DFT results

Q: What does DFT-r2SCAN give for the (1 0 0) facet of Ge2NpPd2 (space group I4/mmm, tetragonal) (4.1 Å slab)?
A: The vacuum work function is 4.26 eV.